Q: What does PBEsol give for a L11 CuNi(10-10) slab (3.5-Å-thick slab)?
A: The N(E) within ~0.2 eV of EF is 1.437 states/eV per atom.

Q: What does PBE give for a MoTa2Si6(001) slab (C222) (6.5-Å-thick slab)?
A: The N(E) within ~0.2 eV of EF is 0.815 states/eV per atom.

Task: estimate the PBEsol result for a thin (11-20)-oriented layer of CaSi2 (~12 Å thick, outermost Ca replaced by Ba).
Answer: N(E) within ~0.2 eV of EF 0.256 states/eV per atom

Task: estimate the PBE+D3 result for an Al4Sr(100) slab (I4/mmm) (8.8-Å-thick slab) (remark: doubtful).
Answer: N(E) within ~0.2 eV of EF 0.409 states/eV per atom